Calculated properties

crystal & space group & system & theory & remark & result & observed \\
\hline
rhombohedral Hf$_3$SSe$_5$ & R3 & atomically thin sheet, 2 layers & rSCAN & - & hole mass (harmonic mean over directions) 0.212 m_e & - \\
triclinic TeSe$_3$O$_{12}$ & P-1 & - & PBE & doubtful & hole mass (harmonic mean over directions) 2.529 m_e & - \\
monoclinic Zn$_2$SnSiN$_4$ & Pc & - & r2SCAN & - & hole mass (harmonic mean over directions) 0.913 m_e & - \\
Mg2Zn2TeSe3 & R3m & - & PBEsol & - & hole mass (harmonic mean over directions) 0.381 m_e; shear modulus (Hill average) 18.75 GPa; Young's modulus (Hill average) 50.01 GPa; elastic constant C11 79.09 GPa; elastic constant C12 35.38 GPa; elastic constant C13 32.73 GPa & - \\
MoSeTe & P63mc & sheet, 1 layer & LDA & - & hole mass (harmonic mean over directions) 0.842 m_e & - \\
trigonal BaSr$_4$Ta$_2$Nb$_2$O$_{15}$ & P3m1 & - & vdW-DF & - & hole mass (harmonic mean over directions) 1.473 m_e & - \\
cubic Al$_4$As$_3$P & P-43m & - & LAK & - & hole mass (harmonic mean over directions) 0.303 m_e; shear modulus (Hill average) 50.34 GPa; Young's modulus (Hill average) 124.2 GPa; highest zone-centre vibration of the computed cell 405.3 cm⁻¹; energy of mixing from AlP and AlAs in the F-43m structure 7.232 meV/atom; Poisson's ratio (Hill average) 0.234 & - \\
monoclinic WMoSSe$_3$ & Cm & atomically thin sheet, 2 layers & PBE+D3(BJ) & - & hole mass (harmonic mean over directions) 1.229 m_e & - \\
P-AuBr & - & atomically thin sheet, 2 layers & LDA & doubtful & hole mass (harmonic mean over directions) 0.569 m_e & - \\
monoclinic GaSe & C2/m & - & LDA & - & hole mass (harmonic mean over directions) 0.283 m_e & GaSe (phase not stated): hole mass 0.5 m_e (density-of-states, approximate value, p-type, Hall constant) \\
TiSn2SiO8 & C2/m & - & PBE & - & hole mass (harmonic mean over directions) 1.661 m_e & - \\
rhombohedral Lu$_3$ScGa$_2$Al$_2$O$_{12}$ & R3 & - & r2SCAN & - & hole mass (harmonic mean over directions) 2.679 m_e & - \\